Within r2SCAN meta-GGA, Bi_{Sn} in SnIn2CdAs4 (space group I-42m, #121) (site fraction 1/4) is found to have a lattice constant a of 6.150 Å, a lattice constant c of 12.20 Å, a mean distance from the doped site to its 4 nearest neighbours of 2.779 Å and a change in volume per atom of 1.300 %.
MoHfN2 (space group Pnma, #62) was studied in r2SCAN meta-GGA, where its lattice constant a equals 5.481 Å, its lattice constant b equals 3.026 Å, its lattice constant c equals 10.46 Å, its density equals 11.59 g/cm³, its mean distance to the nearest neighbour equals 2.153 Å and its shortest distance between two atoms equals 2.108 Å.
Pb4Mg4S7Se (space group C2/m, #12) was studied in r2SCAN meta-GGA, where its lattice constant a equals 26.64 Å, its lattice constant b equals 3.949 Å and its lattice constant c equals 6.845 Å.
Within DFT (PBEsol), Cu substituting for Pd in Hf2PdAg3 (space group P4mm) (1 in 4) is found to have a lattice constant a of 3.467 Å, a lattice constant c of 8.718 Å, a mean distance from the doped site to its 10 nearest neighbours of 2.813 Å and a change in volume per atom of -0.527 %.